Calculated properties

According to r²SCAN on r²SCAN+rVV10 geometries, a C atom (in a molecule with no bond to the surface; bonded to 3 C) of intact adsorbed benzaldehyde on amorphous SiO$_2$ bearing 4.1 silicon-bound CH$_3$ groups per square nanometer (adsorbed at a surface density of 0.69 × 10¹⁴ per cm²) (remark: one small patch, and a learned potential made the glass; at best metastable, as a reacted form is lower) has a Bader charge of C (ground state) of -0.15 e, a Bader charge of C (with the core hole, counting its charge) of -1.24 e and an adsorbate's gain of Bader electrons with the core hole (which overstates the charge transfer) of 0.08.
At the r²SCAN on r²SCAN+rVV10 geometries level, a C atom (in C12H10Mo; bonded to H, 2 C and Mo; one of 7 alike) of reacted Mo(C6H6)2 (split into C12H10Mo (on Ru) and 2 × H (on Ru)) on bare Ru(0001) (coverage 0.99 per nm²) (remark: other products may be lower) shows a Bader charge of C (ground state) of -0.18 e, a Bader charge of C (with the core hole, counting its charge) of -1.26 e, an adsorbate's gain of Bader electrons with the core hole (which overstates the charge transfer) of 0.89 and a range of the initial-state C 1s shifts over the like atoms (highest less lowest) of 0.43 eV.